Simulation summary

When a surface Si atom (bonded to H and 2 Si, and to S of the adsorbate; 0.3 Å above the adsorbate-free surface's top heavy atom) beside adsorbed atomic S on Si(111) with a full monolayer of H, one bound to each top Si atom (surface concentration Γ = 0.87 nm⁻²) is calculated with r2SCAN+rVV10 (remark: at best metastable, as a reacted form is lower; a bond of the surface opens), the internuclear distance of the silicon-hydrogen bond is 1.49 angstrom, the silicon–silicon bond length is 2.32 angstrom and the Si–S bond length to the adsorbate is 2.10 angstrom.